Calculated properties

When the elementary step Ta(CH3OH)(CH3O)4(NH)(ad) → Ta(CH3O)4(NH)(ad) + CH3OH(ad) on ε-TaN(10-11) terminated by N atoms is calculated with rev-vdW-DF2 (remark: this method puts whole depositions too far uphill), the energy change of the surface reaction, each species adsorbed on its own is -1.38 eV.
When the elementary step Co(CH3C(O)CHC(CH2)O)(acac)2* -> Co(acac)2* + CH3C(O)CHC(CH2)O* over Co(0001) (acac: acetylacetonate) is calculated with r2SCAN+rVV10//rev-vdW-DF2 (remark: the same calculation in rev-vdW-DF2 missed its lab check; its magnetic state may differ from rev-vdW-DF2's; close to its periodic image, so may depend on the cell's size; only an estimate, as no saddle converged), the activation energy (E_a) relative to the adsorbed reactant state is 1.75 eV.
When O in place of one Ti atom 1.0 Å below the Si-terminated C54-TiSi2(111) surface (axes a < b < c, O relaxes off the site) is calculated with rev-vdW-DF2 (remark: the clean surface is partly reconstructed), the distance between O and the closest Ti atom is 2.20 Å.
We ran DFT-r2SCAN on the 12 O atoms (those within 4 Å of the defect) at interstitial H (charge -1; as H on metal; nearest metals Ga at 1.6 Å, Ga at 1.7 Å, Ga at 2.8 Å, Ga at 3.0 Å and Ga at 3.1 Å) in a-Ga-Zn-O (cation ratio Ga:Zn = 5:1) (remark: not checked against measurements; a learned potential made the glass; usually not the lowest form at this charge; without the cell's charged background, about 0.2 eV higher per unit of positive charge) and found that its average defect-induced change in the initial-state O 1s binding energy of the same atoms is -0.21 eV.
We ran r2SCAN+rVV10 + harmonic transition-state theory on rescaled rev-vdW-DF2 geometries and vibrations on inward migration of F at the PtSi(011) surface with Si termination (axes b < a < c, the most weakly bound atom of an adsorbed layer of 10.1 F atoms/nm² (8 per cell), with the others left on the surface, from its most stable site on the surface to that up to 2.37 Å deep) (remark: not checked against measurements; the layer reconstructs the surface, and other reconstructions may be lower; metastable, as a structure with a displaced host atom lies lower; the saddle leads to a state with a displaced host atom; the saddle leads to a state with another adatom moved) and found that its log10 of the rate coefficient in 1/s at 200 °C is -22.5, its log10 of the rate coefficient in 1/s at 300 °C is -16.4 and its log10 of the rate coefficient in 1/s at 400 °C is -12.1.
We ran DFT-HSE06 on the As_Ge–Va_Ge complex in tetragonal germanium oxide (charge -2, spin 1/2, about C1 symmetry, nucleus: O with 3 Ge at 1.87 to 1.91 Å, 2.67 Å from the atom with the most spin) and found that its principal component of A(¹⁷O) with the smallest absolute value is 0.07 MHz, its principal component of A(¹⁷O) with the second-largest magnitude is -0.17 MHz, its ¹⁷O principal hyperfine coupling constant (largest in magnitude) is -10.1 MHz and its core-polarisation term of the isotropic ¹⁷O HFCC is 2.37 MHz.
We ran DFT-r2SCAN on the •Ge≡O3 defect near the GeO2/Ge(001) interface (3.7 Å into the amorphous GeO2 from interface 2, total charge 0, reaction: Ge-H + NH3 → Ge-NH2 + H2) (remark: one path at one site in one model; the bonds that change differ from those named; more than one step, with one saddle converged; not checked against measurements) and found that its E_TS − E_IS is 1.27 eV.
When the Va_Ga–H_i complex in GaP (gallium(III) phosphide) (charge 0, spin 1, about C3v symmetry, nucleus: Ga with 4 P at 2.36 Å, 4.6 Å from the atom with the most spin, mean of 3 alike) is calculated with DFT-HSE06, the integrated spin magnetization in the atom's Voronoi volume is -0.001 electrons, the s contribution to the site's PAW-sphere spin magnetisation is -0.001 electrons, the integrated p spin density inside the atomic PAW sphere is -0.002 electrons and the integrated d spin density inside the atomic PAW sphere is 0.001 electrons.
When a near-interface V_Si at the polar faces of 4H-SiC under nitrided SiO2 (3.8 Å into the 4H-SiC from interface 2, the C face, (000-1), of 4H-SiC against nitrided SiO2, at a site bonded to 4 C) is calculated with DFT-HSE06 (remark: one site in one model; the defect moves or rebonds away from this site), the net spin magnetic moment in charge state 0 is 2 Bohr magnetons, the d_min(C–C) across the vacancy, q = 0 is 1.57 Å and the maximum on-site spin moment from Hirshfeld partitioning, on C, charge state 0 is 0.49 Bohr magnetons.
We ran HSE06 on r2SCAN geometries on an O atom (bonded to 3 Ga; 1.97 Å from the defect) at an O vacancy (charge +2; the missing O was bonded to 3 Ga; nearest metals Ga at 1.8 Å, Ga at 2.0 Å, Ga at 2.3 Å, Ga at 2.5 Å and Ga at 3.2 Å) in amorphous In-Ga oxide (In:Ga = 1:5) (remark: such values missed their lab check; a learned potential made the glass; includes a lasting rearrangement of the glass) and found that its ¹⁷O NMR quadrupolar coupling parameter C_Q is -4.28 MHz.
We ran DFT-HSE06 on the point defect Os_Ga in GaN (gallium(III) nitride) (charge +2, spin 1/2, about Cs symmetry, nucleus: Ga with 4 N at 1.92 to 2.01 Å, 3.19 Å from the atom with the most spin) (remark: the isotropic part lacks core polarization) and found that its Fermi contact term for ⁶⁹Ga is -7.69 MHz and its dipolar hyperfine coupling T(⁶⁹Ga) (A∥ = A_iso + 2T) is -0.42 MHz.
When gaseous BF3(OH2) (name: aquatrifluoroboron) is calculated with binary-encounter-Bethe (BEB) theory on Hartree-Fock orbitals with an ωB97M-V threshold (remark: not checked against measurements; its ionization threshold is unsure), the electron-impact total ionization cross section (TICS) at 15 eV is 0.0305 Å².
We ran transition-state theory with Eckart tunneling on ωB97M-V//ωB97X-D3(BJ) on the gas-phase silylation YCl3 + Si2Cl6 → Y(SiCl3)Cl2 + SiCl4 (remark: not checked against measurements) and found that its high-pressure-limit log₁₀(reaction efficiency per collision) at 100 °C is -13.7, its high-pressure-limit log₁₀(reaction efficiency per collision) at 200 °C is -12.1, its high-pressure-limit log₁₀(reaction efficiency per collision) at 300 °C is -11.0 and its high-pressure-limit log₁₀(reaction efficiency per collision) at 400 °C is -10.2.
We ran LAK on r2SCAN geometries on an O atom (bonded to 1 In and 3 Ga at 1.88 to 2.30 Å) in amorphous multicomponent oxide with In, Ga and Zn cations in a mole ratio of 2:3:1 (non-defective cell, melt-quench realization 5) (remark: such values missed their lab check; a learned potential made the glass) and found that its ¹⁷O NMR quadrupolar coupling parameter C_Q is -2.05 MHz.
We ran HSE06 on r2SCAN+rVV10 geometries on polar orthorhombic (Pca21) Hf0.5Zr0.5O2 with Sr on 6.25% of the cation sites and compensating vacancies on 3.12% of the O sites (ε = 0% (biaxial), (001) film, Hf15Zr15Sr2O62 SQS supercell, uniform P reversal along the tetragonal-mediated path) (remark: not checked against measurements; the tetragonal structure is distorted; the reversed state isn't stable) and found that its barrier to reach the tetragonal phase is 26.2 meV per formula unit.
We ran r2SCAN-D4//ωB97X-D3(BJ) on the gas-phase dissociation PtCl2(PMe3) → PtCl2 + PMe3 (remark: not checked against measurements) and found that its bond dissociation energy at 0 K is 2.95 eV.